Within GGA-PBEsol, Mn_Ga in wurtzite GaN [P6_3mc] (q = +2, 2 unpaired spins) (remark: from a small supercell, whose images affect the defect strongly) is found to have an on-site IFC of Mn (softest axis) of 25.8 eV/Å², an on-site force constant of Mn along the intermediate principal axis of 27.0 eV/Å² and an on-site IFC of Mn (stiffest axis) of 27.0 eV/Å².
Within r²SCAN, Mn on C's site in 4H-SiC [P63mc] (4H polytype, quasi-cubic (k) C site, charge +1, 2 unpaired electrons, Mn relaxed off the site, like an interstitial beside a vacancy) is found to have an on-site IFC of Mn (softest axis) of 9.3 eV/Å², an on-site force constant of Mn along the intermediate principal axis of 24.6 eV/Å² and an on-site IFC of Mn (stiffest axis) of 24.7 eV/Å².